Computed values

With r²SCAN, we obtain for a free-standing 0.87 nm thick (111) film of TiSi2 (titanium disilicide) [Fddd] (shortest axis a, longest axis c, slab of 14 atomic planes terminated by Si on both sides, cut 0.28 Å above the next Si plane, top face carrying an ordered H layer at 4.4 atoms nm⁻²) an adsorption height of H relative to the highest film atom of 0.31 Å and a shortest H–Si adsorbate–substrate distance of 1.53 Å.